Computed values

Cu substituting for Al at the (112)[1-10] symmetric tilt grain boundary in θ-CuAl2, one antisite atom per 0.83 nm² by DFT-PBEsol (remark: not checked against measurements) -> solute binding energy at the most stable site relative to a substitutional site in bulk CuAl2, negative if bound -0.75 eV